Computed values

With GGA-PBEsol, we obtain for Ti2S (Pnnm) (wavelength: 633, thickness: 10) a b* value of 2, a chroma C* of 2, a solar absorptance of a flat surface of 42 %, a daylight transmittance at a film thickness of 10 nm of 21 %, a bandwidth of hyperbolic dispersion of 0.00 eV and a difference in %R between polarizations (λ = 633 nm) of 4 points.
Calculations on SnSbSe3 (R3m) (wavelength: 633, thickness: 10) with r²SCAN+rVV10 yield a b* value of 0.0, a chroma C* of 1, a solar absorptance of a flat surface of 53 %, a daylight transmittance at a film thickness of 10 nm of 19 %, a bandwidth of hyperbolic dispersion of 0.00 eV and a difference in %R between polarizations (λ = 633 nm) of 5 points.
With r2SCAN meta-GGA, we obtain for TaMo2Be2 (P4/mbm) (wavelength: 633, thickness: 10) a b* value of 0.0, a chroma C* of 0.0, a solar absorptance of a flat surface of 45 %, a daylight transmittance at a film thickness of 10 nm of 19 %, a bandwidth of hyperbolic dispersion of 0.00 eV and a difference in %R between polarizations (λ = 633 nm) of 5 points.
Calculations on Ti3SiN2 (P63/mmc) (wavelength: 633, thickness: 10) with GGA-PBEsol yield a b* value of 9, a chroma C* of 9, a solar absorptance of a flat surface of 35 %, a daylight transmittance at a film thickness of 10 nm of 24 %, a bandwidth of hyperbolic dispersion of 0.00 eV and a difference in %R between polarizations (λ = 633 nm) of 1 points.
Calculations on PbGe3 (P-4m2) (wavelength: 1000, thickness: 10) with r²SCAN+rVV10 yield a b* value of -2, a chroma C* of 2, a solar absorptance of a flat surface of 54 %, a daylight transmittance at a film thickness of 10 nm of 29 %, a bandwidth of hyperbolic dispersion of 0.00 eV and a difference in %R between polarizations (λ = 1000 nm) of 5 points.
Calculations on LaGa2 (P6/mmm) (wavelength: 555, thickness: 200) with GGA-PBEsol yield a b* value of -4, a chroma C* of 4, a solar absorptance of a flat surface of 49 %, a daylight transmittance at a film thickness of 200 nm of 0.00 %, a bandwidth of hyperbolic dispersion of 0.00 eV and a difference in %R between polarizations (λ = 555 nm) of 6 points.
Calculations on Y5TeSe4 (C2/m) (wavelength: 633, thickness: 10) with r²SCAN+rVV10 yield a b* value of 44, a chroma C* of 44, a solar absorptance of a flat surface of 36 %, a daylight transmittance at a film thickness of 10 nm of 72 %, a bandwidth of hyperbolic dispersion of 0.00 eV and a difference in %R between polarizations (λ = 633 nm) of 5 points.
Calculations on DyIr2Si2 (P4/nmm) (wavelength: 633, thickness: 10) with r2SCAN meta-GGA yield a b* value of 5, a chroma C* of 5, a solar absorptance of a flat surface of 45 %, a daylight transmittance at a film thickness of 10 nm of 30 %, a bandwidth of hyperbolic dispersion of 0.00 eV and a difference in %R between polarizations (λ = 633 nm) of 20 points.
Calculations on ZrMo7 (P4/mmm) (wavelength: 633, thickness: 10) with GGA-PBEsol yield a b* value of 3, a chroma C* of 3, a solar absorptance of a flat surface of 31 %, a daylight transmittance at a film thickness of 10 nm of 12 %, a bandwidth of hyperbolic dispersion of 0.00 eV and a difference in %R between polarizations (λ = 633 nm) of 2 points.
With GGA-PBEsol, we obtain for La4Al3O10 (I4/mmm) (wavelength: 555, thickness: 200) a b* value of -3, a chroma C* of 4, a solar absorptance of a flat surface of 83 %, a daylight transmittance at a film thickness of 200 nm of 23 %, a bandwidth of hyperbolic dispersion of 0.29 eV and a difference in %R between polarizations (λ = 555 nm) of 2 points.
With r2SCAN meta-GGA, we obtain for Nb3Se4 (P63/m) (wavelength: 633, thickness: 10) a b* value of 5, a chroma C* of 7, a solar absorptance of a flat surface of 58 %, a daylight transmittance at a film thickness of 10 nm of 28 %, a bandwidth of hyperbolic dispersion of 0.08 eV and a difference in %R between polarizations (λ = 633 nm) of 2 points.
With GGA-PBEsol, we obtain for La2Te (I4/mmm) (wavelength: 633, thickness: 10) a b* value of 24.7, a chroma C* of 25, a solar absorptance of a flat surface of 41 %, a daylight transmittance at a film thickness of 10 nm of 45 %, a bandwidth of hyperbolic dispersion of 0.00 eV and a difference in %R between polarizations (λ = 633 nm) of 15 points.